Calculated properties

Q: What does a mean-field microkinetic model on rev-vdW-DF2 (worse than guessing on published processes) give for thermal ALD of Ni2Al3 on Al-terminated Ni2Al3(10-11) from Ni(EtCp)2, then Al(CH3)3, then H2 (doses: 10 Pa for 2 s then 100 Pa for 10 s then 100 Pa for 10 s, with 5 s purges) (remark: this model missed its lab check; the model has no sink for the precursor's carbon, so any that stays limits growth; the cycles deposit an excess of the co-reactant's metal, with solid C favoured; the co-reactant alone keeps depositing its own metal)?
A: The net areal density of Al atoms added per cycle at 400 °C is 3.7 atoms/nm² and the net areal density of Ni atoms added per cycle at 400 °C is 0.00 atoms/nm².